First-principles data

ZnAt₂ in No. 137 by rVV10 -> shear modulus (Hill average) 8.13 GPa, Young's modulus (Hill average) 21.32 GPa, elastic constant C11 43.28 GPa, elastic constant C12 5.45 GPa, elastic constant C13 13.52 GPa
YAu₅ in No. 189 by PBEsol -> shear modulus (Hill average) 26.02 GPa, Young's modulus (Hill average) 73.42 GPa, elastic constant C11 184.5 GPa, elastic constant C12 133.9 GPa, elastic constant C13 103.1 GPa, elastic constant C33 188.8 GPa
ordered Sn₀.₅Ge₀.₂₅Si₀.₂₅ in No. 156 by PET-OMAD-S (machine-learned potential) -> shear modulus (Hill average) 20.03 GPa, Young's modulus (Hill average) 53.15 GPa, elastic constant C11 74.16 GPa, elastic constant C12 35.95 GPa, elastic constant C13 35.44 GPa, elastic constant C33 102.1 GPa
Ta₂NbCN₂ in No. 8 by PET-MAD-S 1.6 (machine-learned potential) -> shear modulus (Hill average) 201.8 GPa, Young's modulus (Hill average) 484.1 GPa, Poisson's ratio (Hill average) 0.199, longitudinal speed of sound in a polycrystal 6.581 km/s, transverse speed of sound in a polycrystal 4.034 km/s, elastic Debye temperature 595.4 K
CaAuNiGe₂ in No. 119 by PET-OMat-S (machine-learned potential) -> shear modulus (Hill average) 21.63 GPa, Young's modulus (Hill average) 59.38 GPa, elastic constant C11 123.9 GPa, elastic constant C12 34.04 GPa, elastic constant C13 66.87 GPa, elastic constant C33 126.7 GPa
Hf₃IrAl₃Si₂ in No. 189 by MACE-MPA-0 (machine-learned potential) -> shear modulus (Hill average) 77.72 GPa, Young's modulus (Hill average) 199.4 GPa, elastic constant C11 226.1 GPa, elastic constant C12 99.50 GPa, elastic constant C13 120.5 GPa, elastic constant C33 252.5 GPa
Na₅F₄Br in No. 87 by PET-MAD-S 1.6 (machine-learned potential) -> shear modulus (Hill average) 20.33 GPa, Young's modulus (Hill average) 51.76 GPa, elastic constant C11 77.13 GPa, elastic constant C12 29.76 GPa, elastic constant C13 15.02 GPa, elastic constant C33 70.67 GPa
ScBiS3 in P21/m by PBE0 -> shear modulus (Hill average) 19.12 GPa, Young's modulus (Hill average) 48.28 GPa, Poisson's ratio (Hill average) 0.262, longitudinal speed of sound in a polycrystal 3.655 km/s, transverse speed of sound in a polycrystal 2.075 km/s, elastic Debye temperature 231.3 K
AgCuAl2Se4 in I-4 by PET-MAD-S 1.6+D3(BJ) (machine-learned potential) -> shear modulus (Hill average) 21.61 GPa, Young's modulus (Hill average) 58.26 GPa, elastic constant C11 82.67 GPa, elastic constant C12 55.26 GPa, elastic constant C13 54.99 GPa, elastic constant C33 79.72 GPa
Y₂Sc₂O in No. 123 by MACE-MPA-0 (machine-learned potential) -> shear modulus (Hill average) 46.94 GPa, Young's modulus (Hill average) 116.4 GPa, elastic constant C11 116.2 GPa, elastic constant C12 49.52 GPa, elastic constant C13 57.54 GPa, elastic constant C33 111.1 GPa
InGaSTe in No. 164 by rVV10 -> shear modulus (Hill average) 13.33 GPa, Young's modulus (Hill average) 34.53 GPa, elastic constant C11 55.63 GPa, elastic constant C12 22.34 GPa, elastic constant C13 15.84 GPa, elastic constant C33 38.93 GPa
NbMoSi4 in C2/m by PET-OMAD-S (machine-learned potential) -> shear modulus (Hill average) 131.7 GPa, Young's modulus (Hill average) 317.0 GPa, Poisson's ratio (Hill average) 0.203, longitudinal speed of sound in a polycrystal 7.664 km/s, transverse speed of sound in a polycrystal 4.677 km/s, elastic Debye temperature 640.4 K
TiCuAu in I4mm by MACE-MPA-0 (machine-learned potential) -> shear modulus (Hill average) 50.27 GPa, Young's modulus (Hill average) 135.6 GPa, elastic constant C11 171.2 GPa, elastic constant C12 150.0 GPa, elastic constant C13 113.1 GPa, elastic constant C33 256.8 GPa
SrNi in No. 194 by HSE03 -> shear modulus (Hill average) 20.18 GPa, Young's modulus (Hill average) 51.94 GPa, elastic constant C11 63.79 GPa, elastic constant C12 26.19 GPa, elastic constant C13 25.98 GPa, elastic constant C33 84.76 GPa
Hg7Se3Te4 in R3m by PET-MAD-S 1.6 (machine-learned potential) -> shear modulus (Hill average) 11.48 GPa, Young's modulus (Hill average) 31.50 GPa, elastic constant C11 61.45 GPa, elastic constant C12 32.44 GPa, elastic constant C13 28.54 GPa, elastic constant C33 66.45 GPa
LiAgHgSiSe3Te in P1 by PET-OMat-S (machine-learned potential) -> shear modulus (Hill average) 14.37 GPa, Young's modulus (Hill average) 37.81 GPa, highest zone-centre vibration of the computed cell 391.6 cm⁻¹, energy of mixing from Ag2HgSiSe3Te and Li2HgSiSe3Te in the Cm structure -1.299 meV/atom, Poisson's ratio (Hill average) 0.316, longitudinal speed of sound in a polycrystal 3.136 km/s
LiFeZrSnO₆ in No. 146 by rigid-ion Morse (force field) (remark: not the ground state) -> shear modulus (Hill average) 75.00 GPa, Young's modulus (Hill average) 194.2 GPa, elastic constant C11 291.9 GPa, elastic constant C12 118.3 GPa, elastic constant C13 94.33 GPa, elastic constant C33 234.0 GPa
MgHg₂ZnS₄ in No. 160 by PET-OMat-S (machine-learned potential) -> shear modulus (Hill average) 19.84 GPa, Young's modulus (Hill average) 53.09 GPa, elastic constant C11 85.02 GPa, elastic constant C12 40.35 GPa, elastic constant C13 36.07 GPa, elastic constant C33 97.09 GPa
ordered Cd₀.₅Hg₀.₅Te in No. 122 by PET-OMAD-S (machine-learned potential) -> shear modulus (Hill average) 11.15 GPa, Young's modulus (Hill average) 30.54 GPa, elastic constant C11 46.84 GPa, elastic constant C12 35.16 GPa, elastic constant C13 35.27 GPa, elastic constant C33 47.18 GPa
ordered AlSe₀.₅S₀.₅ in No. 31 by PET-MAD-S 1.6 (machine-learned potential) -> shear modulus (Hill average) 18.35 GPa, Young's modulus (Hill average) 47.09 GPa, Poisson's ratio (Hill average) 0.283, longitudinal speed of sound in a polycrystal 4.657 km/s, transverse speed of sound in a polycrystal 2.561 km/s, elastic Debye temperature 292.7 K
Y2VPO8 in I-4m2 by PET-OMAD-S (machine-learned potential) -> shear modulus (Hill average) 54.84 GPa, Young's modulus (Hill average) 144.8 GPa, highest zone-centre vibration of the computed cell 999.4 cm⁻¹, energy of mixing from YPO4 and YVO4 in the I41/amd structure 4.049 meV/atom, Poisson's ratio (Hill average) 0.320, longitudinal speed of sound in a polycrystal 6.954 km/s
ZrIn2Ga in I4/mmm by PET-OMat-S (machine-learned potential) -> shear modulus (Hill average) 56.79 GPa, Young's modulus (Hill average) 139.4 GPa, elastic constant C11 147.2 GPa, elastic constant C12 79.72 GPa, elastic constant C13 37.44 GPa, elastic constant C33 164.1 GPa
Na₂Be₂PAs in No. 187 by PET-OMat-S (machine-learned potential) -> shear modulus (Hill average) 35.46 GPa, Young's modulus (Hill average) 85.36 GPa, elastic constant C11 159.7 GPa, elastic constant C12 39.99 GPa, elastic constant C13 8.00 GPa, elastic constant C33 60.37 GPa
ordered Ba₀.₅Sr₀.₅Ga₂ in No. 216 by MACE-MPA-0 (machine-learned potential) -> shear modulus (Hill average) 23.52 GPa, Young's modulus (Hill average) 57.34 GPa, elastic constant C11 69.33 GPa, elastic constant C12 16.29 GPa, elastic constant C44 21.72 GPa, Poisson's ratio (Hill average) 0.219
TaMoSi₄C₆ in No. 156 by MACE-MPA-0 (machine-learned potential) -> shear modulus (Hill average) 99.28 GPa, Young's modulus (Hill average) 252.9 GPa, elastic constant C11 336.7 GPa, elastic constant C12 107.8 GPa, elastic constant C13 108.8 GPa, elastic constant C33 350.9 GPa
AgSbF₆ (silver hexafluoroantimonate) in No. 148 by SevenNet-l3i5 (machine-learned potential) -> shear modulus (Hill average) 3.97 GPa, Young's modulus (Hill average) 9.43 GPa, elastic constant C11 8.36 GPa, elastic constant C12 -0.21 GPa, elastic constant C13 6.16 GPa, elastic constant C33 17.64 GPa
BaGaSiF in No. 129 by PET-MAD-S 1.6 (machine-learned potential) -> shear modulus (Hill average) 22.89 GPa, Young's modulus (Hill average) 59.85 GPa, elastic constant C11 84.84 GPa, elastic constant C12 45.22 GPa, elastic constant C13 39.85 GPa, elastic constant C33 58.53 GPa
LaFeSi₃ in No. 107 by PET-OMat-S (machine-learned potential) -> shear modulus (Hill average) 63.32 GPa, Young's modulus (Hill average) 159.3 GPa, elastic constant C11 189.9 GPa, elastic constant C12 63.04 GPa, elastic constant C13 68.51 GPa, elastic constant C33 208.0 GPa
CaPdO₃ in No. 182 by PBEsol -> shear modulus (Hill average) 46.18 GPa, Young's modulus (Hill average) 120.9 GPa, elastic constant C11 136.0 GPa, elastic constant C12 74.30 GPa, elastic constant C13 68.94 GPa
Ti2AlCu in P4/mmm by EAM (force field) (remark: doubtful: it relaxed to a cell whose proportions differ from the given one's by over 8%) -> shear modulus (Hill average) 36.79 GPa, Young's modulus (Hill average) 98.61 GPa, elastic constant C11 135.1 GPa, elastic constant C12 90.16 GPa, elastic constant C13 90.29 GPa, elastic constant C33 117.0 GPa
PbMg2ZnSeTe3 in Amm2 by PBEsol -> shear modulus (Hill average) 19.30 GPa, Young's modulus (Hill average) 50.46 GPa, Poisson's ratio (Hill average) 0.307, longitudinal speed of sound in a polycrystal 3.338 km/s, transverse speed of sound in a polycrystal 1.760 km/s, elastic Debye temperature 197.5 K
ordered AlP₀.₄As₀.₆ in No. 119 by GFN1-xTB (tight binding) -> shear modulus (Hill average) 31.72 GPa, Young's modulus (Hill average) 82.46 GPa, elastic constant C11 118.8 GPa, elastic constant C12 31.72 GPa, elastic constant C13 55.09 GPa, elastic constant C33 96.17 GPa